compound  symmetry  case  theory  result
KPdFeF5  Imma  -  DFT-r2SCAN  maximum site-projected spin moment 3.800 Bohr magnetons
LiHgB2C2  P-3m1  at 8 GPa  PBE+D4  average volume per atom 9.5 Å^3/atom
ordered Hf0.5Zr0.25Ti0.25O2  R3m, no. 160  -  DFT-PBEsol  average volume per atom 10.3 Å^3/atom
L12 NiAu3  -  -  DFT-PBEsol  lattice parameter along the a axis 3.948 angstrom; mass density 17.53 g cm⁻³; mean distance to the closest neighbouring atom 2.792 angstrom